Simulation summary

r²SCAN ΔSCF on r²SCAN+rVV10 geometries run on amorphous Al2O3 with 7.2 OH per nm², C atom (bonded to 2 H and 2 F) of intact adsorbed CH2F2, coverage 0.90 per nm² (remark: its lab check passed, but had no case like this; one small patch, and a learned potential made the glass; the surface is metastable, as it has a lower form; less sure, as electrons probably drifted into a level that the hole pulls down) finished: C 1s XPS binding energy referred to the vacuum level of the surface before adsorption and calibrated to a single measured peak = 295.80 eV
r²SCAN ΔSCF on r²SCAN+rVV10 geometries run on non-crystalline SiO2 carrying 4.1 OH per nm² of surface, C atom (bonded to 3 H and Al; one of 2 alike) of intact adsorbed AlHMe2, surface coverage 0.69 nm⁻² (remark: its lab check passed, but had no case like this; one small patch, and a learned potential made the glass; the surface is metastable, as it has a lower form; at best metastable, as a reacted form is lower) finished: C 1s XPS binding energy referred to the vacuum level of the surface before adsorption and calibrated to a single measured peak = 288.35 eV
r²SCAN ΔSCF on r²SCAN+rVV10 geometries run on Ir(111), with a quarter layer of O in fcc hollows (2×2), C atom (in C5H5Ru; bonded to H, 2 C and Ru; one of 5 alike) of the adsorbed product of the step RuCp2 → Ru(C5H5)* + C5H5*, coverage 0.98 per nm² (remark: its lab check passed, but had no case like this; the product may have lower forms) finished: C 1s BE (vs. EF, one-point calibration to experiment) = 284.40 eV
PBEsol ΔSCF on r²SCAN+rVV10 geometries run on bare monoclinic HfO2(-111), C atom (bonded to 3 H and N; one of 5 alike) of intact adsorbed HfCp(NMe2)3, coverage 0.76 per nm² (remark: its lab check passed, but had no case like this) finished: C 1s XPS binding energy referred to the vacuum level of the surface before adsorption and calibrated to a single measured peak = 290.20 eV
r²SCAN ΔSCF on r²SCAN+rVV10 geometries run on adsorbate-free Mo(110), C atom (bonded to O and Ru, and to 3 Mo of the surface; one of 3 alike) of intact adsorbed tricarbonyl(2,3-dimethylbutadiene)ruthenium, surface coverage 0.89 nm⁻² (remark: its lab check passed, but had no case like this; at best metastable, as a reacted form is lower) finished: C 1s BE (vs. EF, one-point calibration to experiment) = 284.70 eV
PBEsol ΔSCF on r²SCAN+rVV10 geometries run on bare Ru(0001), C atom (bonded to 2 H, C and Si) of intact adsorbed Si(nPr)Cl3, coverage 0.99 per nm² (remark: its lab check passed, but had no case like this; at best metastable, as a reacted form is lower) finished: C 1s BE (vs. EF, one-point calibration to experiment) = 284.50 eV
PBEsol ΔSCF on r²SCAN+rVV10 geometries run on bare RuAl(110), C atom (in C12H13Ru; bonded to 2 H and 2 C; one of 2 alike) of reacted (benzene)(1,3-cyclohexadiene)ruthenium (split into C12H13Ru (on Al and Ru) and H (on Ru)), coverage 1.00 per nm² (remark: its lab check passed, but had no case like this; other products may be lower; the hole is probably overscreened in this small cell; a charge-transfer final state, so the main line may lie higher) finished: C 1s BE (vs. EF, one-point calibration to experiment) = 285.29 eV
RPBE ΔSCF on r²SCAN+rVV10 geometries run on pristine TiN (100) facet, C atom (bonded to 3 H and S) of intact adsorbed MeSH, surface coverage 0.86 nm⁻² (remark: its lab check passed, but had no case like this) finished: C 1s BE (vs. EF, one-point calibration to experiment) = 286.28 eV
PBEsol ΔSCF on r²SCAN+rVV10 geometries run on bare β-Si3N4(0001), C atom (bonded to 3 H and C) of intact adsorbed EtSH, coverage 0.67 per nm² (remark: its lab check passed, but had no case like this; the surface is metastable, as it has a lower form; at best metastable, as a reacted form is lower) finished: C 1s XPS binding energy referred to the vacuum level of the surface before adsorption and calibrated to a single measured peak = 290.90 eV
r²SCAN ΔSCF on r²SCAN+rVV10 geometries run on 2×1-reconstructed Si(100) slab with both atoms of every dimer singly H-terminated, C atom (in CH3Zn; bonded to 3 H and Zn) of reacted ZnMe2 (split into CH3Zn (on Si) and CH3 (on Si)), surface coverage 0.85 nm⁻² (remark: its lab check passed, but had no case like this; other products may be lower; a charge-transfer final state, so the main line may lie higher) finished: C 1s XPS binding energy referred to the vacuum level of the surface before adsorption and calibrated to a single measured peak = 288.54 eV